compound; space group; system; method; result; lab value
Sr2CuO2Cl; #166; -; DFT-r2SCAN; "G-modulus 21 GPa; Young modulus 55 GPa"; -
Pd5GeSb; #123; -; DFT-r2SCAN; bulk modulus K 161 GPa; -
HgZnS2; #160; -; r2SCANh; "computed direct band gap 1.36 eV; computed fundamental gap including spin–orbit effects 1.36 eV; density 6.08 g/cm³; decomposition energy (negative if stable) 49 meV per atom"; -
K2(SH)I; #11; -; r2SCAN+rVV10; computed Eg 4.1 eV; -
La11V4O26; P1; -; r2SCAN+U; E_form -3.5 eV per atom; -
half-Heusler LuPtSb; F-43m; -; r2SCAN+rVV10; magnetic moment per atom 0.0 Bohr magnetons per atom; -
Ag2HgSiSe3S; #1; -; DFT-r2SCAN; electronic part of the relative permittivity at the r²SCAN level 7.69; -
CaIn2O4; Fd-3m; -; r2SCANh; computed Eg 3.5 eV; CaIn2O4 (Pnma): band gap = 3.2 eV (powder, approximate, RuO2-loaded photocatalyst)
MgScCrS4; #74; -; DFT-r2SCAN; magnetic moment per atom 0.0 Bohr magnetons per atom; -
Ti3Al; P63/mmc; (0001) surface; RPBE; RPBE-calculated oxygen adsorption energy ΔE_O* -3.29 eV; -
HgZn2Te3; #9; -; DFT-HSE06; computed direct band gap 1.43 eV; -
LiNb5O8 (10-2) surface; #14; -; DFT-r2SCAN; surface formation energy 0.6 J/m²; -